DFT results

DFT-r2SCAN gives Ho3 S2 Si1 (Immm, no. 71) a K0 of 89 GPa. DFT-r2SCAN gives Ag2 Ge1 Hg1 Te4 (I4̄, no. 82) a K0 of 43 GPa. DFT-r2SCAN predicts that PbFCl-type LaSF has a K0 of 99 GPa. DFT-r2SCAN gives Be1 V8 (I4/mmm, no. 139) a K0 of 144 GPa. r2SCAN+rVV10 gives Ge1 S1 Te1 (P2₁/c, no. 14) a K0 of 18 GPa. r2SCAN+rVV10 gives Al1 Ge2 Sb1 (I4̄2d, no. 122) a K0 of 61 GPa. r2SCAN+rVV10 predicts that Pr3 Sb2 Te1 (Immm, no. 71) has a K0 of 61 GPa. DFT-PBEsol gives C2 Ta1 V1 (R3̄m, no. 166) a K0 of 328 GPa.